First-principles data

Task: estimate the HSE06 with spin-orbit coupling result for Li3PbTe in R-3m, rhombohedral.
Answer: difference between the direct and fundamental band gaps (HSE06+SOC) 0.02 eV, HSE06 energy gap without minus with spin-orbit interaction 0.18 eV and Eg (HSE06, no SOC) 0.28 eV

Q: What does HSE06 with spin-orbit coupling give for Zr3Pt4Sb4 in P-43m, cubic?
A: The difference between the direct and fundamental band gaps (HSE06+SOC) is 0.05 eV and the HSE06 energy gap without minus with spin-orbit interaction is 0.12 eV.

Task: estimate the HSE06 with spin-orbit coupling result for Pd3Sc2S6 in P63/mmc, hexagonal.
Answer: difference between the direct and fundamental band gaps (HSE06+SOC) 0.00 eV and HSE06 energy gap without minus with spin-orbit interaction 0.00 eV

Task: estimate the HSE06 with spin-orbit coupling result for Mg6Bi3As in Ia-3, cubic.
Answer: difference between the direct and fundamental band gaps (HSE06+SOC) 0.00 eV and HSE06 energy gap without minus with spin-orbit interaction 0.55 eV